At the r2SCAN meta-GGA level, Cs₂RbTaS₂Se₂ (Fmm2) shows a transverse speed of sound in a polycrystal of 1.080 km/s and an elastic Debye temperature of 107.5 K. According to PET-MAD-S 1.6 (machine-learned potential), W₂IrRh₃Al₂ (I4mm) has a volume of 14.0 Å³ per atom. At the r2SCAN meta-GGA level, Sr₂Au₂Al (Fdd2) shows a lattice constant a of 11.08 Å, a lattice constant b of 15.82 Å, a lattice constant c of 6.100 Å, a density of 7.408 g/cm³, a mean distance to the nearest neighbour of 2.856 Å and a shortest distance between two atoms of 2.609 Å. At the LAK level, the neutral V_P defect in Cr₆AlP (Pm3̄) (32-atom cell, from the pure elements) (remark: doubtful: it includes the strain energy of another functional's geometry) shows a formation energy of 4.36 eV.